Computed values

The band of the bend of OH bonded to two Hf (the highest in wavenumber of 5 such; one mode per cell) at the reacting site after the step O-H* + HfCl4 → O-HfCl3* + HCl on hydroxylated monoclinic HfO$_{2}$($\bar{1}$11) slab carrying 2.3 bridging and 2.3 terminal OH groups per square nanometer (in-plane cell area of 1.3 nm²) was studied in DFT (PBEsol) (remark: not checked against measurements; the product may have lower forms; rough, from few k-points), where its infrared intensity (per cell, summed over both in-plane directions) equals 100 km/mol. Within DFT (PBEsol), the band of the rock of SiH2 bonded to two Si (mixed with the rock of GeH2 bonded to two Si; one mode per cell) at the reacting site before the step H* + H* → H2(g) (with both atoms from the first of two neighbouring top atoms that aren't dimerised (SiH-H and GeH-H); each site atom also has an outer H) on H-terminated Si(001)-(2×1) (in-plane cell area of 2.4 nm²) (remark: not checked against measurements; less sure, as it couples to atoms that were held) is found to have an infrared intensity (per cell, field normal to the surface) of 0.0 km/mol. The band of the bend of CH bonded to two C and Hf (the highest in wavenumber of 5 such; 2 modes per cell) at the reacting site after the step O-H* + Hf(MeCp)2Me(OMe) → O-Hf(MeCp)2(OMe)* + CH4 on α-cristobalite SiO2(101) with 4.9 single silanols per nm² (1.6 nm² cell) was studied in r²SCAN+rVV10 (remark: not checked against measurements; the product may have lower forms), where its infrared intensity (per cell, field normal to the surface) equals 2.4 km/mol. Within rev-vdW-DF2, the band of the antisymmetric N-H stretch of hydrogen-bonded NH2 bonded to Si (one mode per cell) at the reacting site after the step N-H* + HfCp(NMe2)3 → N-Hf(C5H5)(NMe2)2* + HNMe2 on (0001)-oriented β-Si$_{3}$N$_{4}$ with 6.0 NH$_{2}$ and 6.0 NH surface species per nm² (in-plane cell area of 1.5 nm²) (remark: not checked against measurements; the product may have lower forms) is found to have an infrared intensity (per cell, field normal to the surface) of 21 km/mol. Within rev-vdW-DF2, the band of the Hf-Cl stretch of Cl bonded to Hf (2 modes per cell) at the reacting site after the step HfCl4 → HfCl3* + Cl* on clean germanium (100) surface with p(2×2) dimer buckling (in-plane cell area of 1.3 nm²) (remark: not checked against measurements; the product may have lower forms) is found to have an infrared intensity (per cell, field normal to the surface) of 25 km/mol. The band of the rock of CH3 bonded to Si (mixed with the antisymmetric Si-C stretch of CH3 bonded to Si; the lower in wavenumber of 2 such; one mode per cell) at the reacting site after the step O-H* + SiMe2(NMe2)2 → O-SiMe2(NMe2)* + HNMe2 on hydroxylated α-Al2O3(0001), with 15.3 bridging OH per nm² (1.4 nm² cell) was studied in DFT (PBEsol) (remark: not checked against measurements; the product may have lower forms), where its infrared intensity (per cell, field normal to the surface) equals 0.7 km/mol.